Calculated properties

compound	space group	functional	G [GPa]	Young's modulus (Y) [GPa]	Poisson's coefficient ν	density [g/cc]	K [GPa]	elastic anisotropy (universal index)
ThB4O8	C2/c, #15	DFT-r2SCAN	120	292	0.21	5.95	166	0.41
LaRhCu	Imma, #74	DFT-r2SCAN	25.5	71.0	0.39	9.23	108	3.1
Zr3Ir7Si4	C2/m	DFT-r2SCAN	120	310	0.29	13.4	249	0.17
spinel lithium zinc chloride	-	DFT-r2SCAN	17.6	45.3	0.29	2.67	36.1	0.67